Computed values

## otherwise clean GaAs(001) with the c(4×4)α reconstruction, reaction Cl* + H* → HCl(g) (recombinative desorption) at the two atoms of one dimer (Ga-Cl and As-H), central dimer of the block, 1.28 nm² surface cell
HSE06-D3(BJ)//r2SCAN+rVV10 results
remark: not checked against measurements
overall reaction energy, products separated: 1.15 eV
energy of reaction to the adsorbed products (desorption not included): 0.82 eV
E<sub>des</sub> of the gaseous product: 0.33 eV

## amorphous mixed oxide of indium, gallium and zinc in the atomic proportions 3:2:1, Ga atom (bonded to 5 O at 1.87 to 2.05 Å), pristine, quenched model 7
LAK on r2SCAN geometries results
remark: such values missed their lab check; a learned potential made the glass
nuclear quadrupole coupling constant C_Q of ⁷¹Ga: -15.4 MHz

## HZO (Cmmm), Pd dopant on a Zr site
DD-RSH-CAM results
remark: less sure for a partly filled d or f shell; a charge may not be stable
trap level E<sub>t</sub> − E<sub>v</sub> (0/−): 2.66 eV
trap depth E<sub>c</sub> − E<sub>t</sub> (0/−): 3.86 eV
trap level E<sub>t</sub> − E<sub>v</sub> (−/2−): 2.73 eV
trap depth E<sub>c</sub> − E<sub>t</sub> (−/2−): 3.79 eV

## C_Si + H near the SiO<sub>2</sub>/Si(001) interface (model 3), located in Si, interface 1 at a distance of 3.6 Å
HSE06 results
remark: one site in one model; shallow levels aren't counted
ground-state charge state in the p-type limit (E<sub>F</sub> at the Si VBM): 0.00 e
q(E<sub>F</sub> = E<sub>C</sub>), Si: -1 e

## (100) face of Si<sub>0.5</sub>Ge<sub>0.5</sub> with a dimer reconstruction of 2×1 periodicity and one chemisorbed chlorine per dimer atom, one impact of a neutral 50 eV Ar atom, incidence normal to the surface, impact site 0.1 Å from the uppermost Si atom, passing 0.64 Å from Cl sitting 1.9 Å above the top and 0.10 Å from Si sitting at the top, target at 0 K, depths relative to the host's topmost atom, positive down
r2SCAN molecular dynamics results
remark: one trajectory, not a mean
E<sub>k</sub>(slab) after 34.1 fs: 33.41 eV
E<sub>k</sub>(slab) after 58.4 fs: 31.90 eV
E<sub>k</sub>(slab) after 92.4 fs: 24.09 eV
E<sub>k</sub>(slab) after 174.7 fs: 15.74 eV
E<sub>k</sub>(slab) after 221.2 fs: 13.88 eV
E<sub>k</sub>(slab) after 263.2 fs: 12.43 eV

## ZnTe (F-43m) with In on 6.25% of the Zn sites (1.1×10²¹ cm⁻³), periodic array of neutral dopants, at the undoped r2SCAN+rVV10 lattice, no spin-orbit coupling
HSE06 on r2SCAN geometries results
remark: not checked against measurements; its carriers are neither clearly free nor bound
calculated mean energy of the majority-spin in-gap impurity band above the valence band maximum: 1.89 eV
calculated minimum energy E<sub>min</sub> of the impurity-derived majority-spin gap states (vs. VBM): 1.55 eV
calculated upper edge of the majority-spin impurity band in the gap, measured from the valence band maximum: 1.93 eV
filling fraction of the dopant-induced majority-spin band in the gap: 100 %
in-gap IB weight on In (majority spin, ↑): 34 %
contribution from the neighbours of In to the impurity band in the band gap (majority spin): 50 %

## MgZnO<sub>2</sub> (Pmc21) with 12.5% of the Mg sites occupied by W (2.6×10²¹ cm⁻³), ordered alloy, periodic array of neutral dopants, at the undoped r2SCAN lattice, site symmetry m
r2SCAN results
remark: not checked against measurements; the host is distorted throughout the cell
mean NN distance d<sub>NN</sub> of W: 2.002 Å
minimum nearest-neighbor bond length d<sub>min</sub> of W: 1.906 Å
longest bond distance from W to its first coordination shell: 2.261 Å
displacement of the W atom from its ideal lattice site: 0.32 Å
M<sub>tot</sub> per dopant: 2 μ_B
average first-shell distance around the replaced atom in the undoped lattice: 1.964 Å

## amorphous mixed oxide of indium, gallium and zinc in the atomic proportions 1:4:1, In atom (bonded to 5 O; 3.36 Å from the defect) at interstitial H (charge -1; as a hydroxyl; nearest metals Zn at 2.4 Å, Ga at 2.5 Å, Zn at 2.6 Å, Ga at 2.6 Å and In at 3.1 Å)
LAK on r2SCAN geometries results
remark: such values missed their lab check, which had only other elements; a learned potential made the glass; metals trap two of the electrons, and in HSE06 such forms are almost never as stable as charge +1; includes a lasting rearrangement of the glass
¹¹⁵In C_Q: -181 MHz